First-principles data

compound	symmetry	theory	result
RbTlB2Cl8	No. 147	r²SCAN+rVV10	V_zz(Rb) -3.52 ×10²¹ V/m²; EFG asymmetry parameter η at the Rb site 0.00; magnitude of the Rb quadrupole coupling constant 11.4 MHz; highest Rb NQR frequency 5.69 MHz; V_zz(Tl) 1.95 ×10²¹ V/m²; EFG asymmetry parameter η at the Tl site 0.00
CaAc2H8	No. 71	r2SCAN meta-GGA	V_zz(Ca) 2.01 ×10²¹ V/m²; EFG asymmetry parameter η at the Ca site 0.36; magnitude of the Ca quadrupole coupling constant 1.98 MHz; highest Ca NQR frequency 0.419 MHz; V_zz(Ac) -10.4 ×10²¹ V/m²; EFG asymmetry parameter η at the Ac site 0.68
MgAg4Al3	C2/m	r2SCAN meta-GGA	V_zz(Mg) 1.25 ×10²¹ V/m²; EFG asymmetry parameter η at the Mg site 0.81; magnitude of the Mg quadrupole coupling constant 6.01 MHz; highest Mg NQR frequency 1.64 MHz
Pt2Cu3Zn	No. 11	r2SCAN meta-GGA	V_zz(Zn) 4.75 ×10²¹ V/m²; EFG asymmetry parameter η at the Zn site 0.02; magnitude of the Zn quadrupole coupling constant 14.0 MHz; highest Zn NQR frequency 4.20 MHz
Zr2Ni14Si3	No. 166	r2SCAN meta-GGA	V_zz(Zr) 4.91 ×10²¹ V/m²; EFG asymmetry parameter η at the Zr site 0.00; magnitude of the Zr quadrupole coupling constant 20.9 MHz; highest Zr NQR frequency 6.27 MHz; V_zz(Si) 2.26 ×10²¹ V/m²; EFG asymmetry parameter η at the Si site 0.90
MoNiIr2	No. 59	r2SCAN meta-GGA	V_zz(Mo) 2.87 ×10²¹ V/m²; EFG asymmetry parameter η at the Mo site 0.40; magnitude of the Mo quadrupole coupling constant 1.53 MHz; highest Mo NQR frequency 0.445 MHz; V_zz(Ni) 2.69 ×10²¹ V/m²; EFG asymmetry parameter η at the Ni site 0.82
LaHfBi3	Pbcm	r²SCAN+rVV10	V_zz(La) -5.00 ×10²¹ V/m²; EFG asymmetry parameter η at the La site 0.41; magnitude of the La quadrupole coupling constant 24.9 MHz; highest La NQR frequency 5.24 MHz; V_zz(Hf) -18.8 ×10²¹ V/m²; EFG asymmetry parameter η at the Hf site 0.22
neodymium aluminate perovskite	No. 167	r2SCAN meta-GGA	V_zz(Al) 0.189 ×10²¹ V/m²; EFG asymmetry parameter η at the Al site 0.00; magnitude of the Al quadrupole coupling constant 0.668 MHz; highest Al NQR frequency 0.201 MHz; V_zz(O) 2.07 ×10²¹ V/m²; EFG asymmetry parameter η at the O site 0.53
Ba2Pd3ZnGe4	P-4m2	r2SCAN meta-GGA	V_zz(Ba) 3.20 ×10²¹ V/m²; EFG asymmetry parameter η at the Ba site 0.66; magnitude of the Ba quadrupole coupling constant 18.3 MHz; highest Ba NQR frequency 9.76 MHz; V_zz(Zn) -0.23 ×10²¹ V/m²; EFG asymmetry parameter η at the Zn site 0.00
C20H20CoN2O8	No. 2	r²SCAN+rVV10	V_zz(N) -7.36 ×10²¹ V/m²; EFG asymmetry parameter η at the N site 0.26; magnitude of the N quadrupole coupling constant 3.64 MHz; highest N NQR frequency 2.96 MHz; V_zz(Co) -13.1 ×10²¹ V/m²; EFG asymmetry parameter η at the Co site 0.71
TlPbIrO4	No. 74	r2SCAN meta-GGA	V_zz(Tl) -17.8 ×10²¹ V/m²; EFG asymmetry parameter η at the Tl site 0.94; V_zz(Pb) -30.9 ×10²¹ V/m²; EFG asymmetry parameter η at the Pb site 0.27
K3NbO(AsO4)2	No. 62	r2SCAN meta-GGA	V_zz(Nb) 0.88 ×10²¹ V/m²; EFG asymmetry parameter η at the Nb site 0.74; magnitude of the Nb quadrupole coupling constant 6.81 MHz; highest Nb NQR frequency 1.08 MHz
KRhZnH6	No. 149	r2SCAN meta-GGA	V_zz(Zn) 9.61 ×10²¹ V/m²; EFG asymmetry parameter η at the Zn site 0.00; magnitude of the Zn quadrupole coupling constant 28.4 MHz; highest Zn NQR frequency 8.51 MHz; V_zz(H) 1.06 ×10²¹ V/m²; EFG asymmetry parameter η at the H site 0.44
Rb2TcF6	No. 164	r2SCAN meta-GGA	V_zz(Rb) -0.31 ×10²¹ V/m²; EFG asymmetry parameter η at the Rb site 0.00; magnitude of the Rb quadrupole coupling constant 1.01 MHz; highest Rb NQR frequency 0.506 MHz; V_zz(Tc) 1.94 ×10²¹ V/m²; EFG asymmetry parameter η at the Tc site 0.00
Ca2LaZn	P4mm	r2SCAN meta-GGA	V_zz(La) -3.55 ×10²¹ V/m²; EFG asymmetry parameter η at the La site 0.00; magnitude of the La quadrupole coupling constant 17.7 MHz; highest La NQR frequency 3.79 MHz; V_zz(Zn) -0.21 ×10²¹ V/m²; EFG asymmetry parameter η at the Zn site 0.00
Hf2NbSn	P4/mmm	r2SCAN meta-GGA	V_zz(Hf) -21.2 ×10²¹ V/m²; EFG asymmetry parameter η at the Hf site 0.12; magnitude of the Hf quadrupole coupling constant 1729 MHz; highest Hf NQR frequency 370 MHz; V_zz(Nb) -4.92 ×10²¹ V/m²; EFG asymmetry parameter η at the Nb site 0.00